Computed values

* 4H-SiC, tin substituting for silicon (SnSi), 4H phase, neutral defect on the Si h site: PBEsol (partly with r2SCAN force constants) + T-matrix (remark: not checked against measurements; from a small supercell, whose images affect the defect strongly) lowest resonant phonon-scattering frequency (sharp or broad, from the scattering phase shifts) 4.6 THz
* alpha-Al2O3 (R-3c), Mg on Al's site next to a vacancy of O, net spin 0 μB at charge +1 and 1 μB at charge 0: r2SCAN + one-dimensional multiphonon theory with HSE06 coupling (remark: from an extrapolated curve; other routes probably dominate; such values missed their lab check badly, and real capture can be far faster) direct multiphonon capture cross-section at 300 K (electron capture at charge +1) 5.1e-21 cm²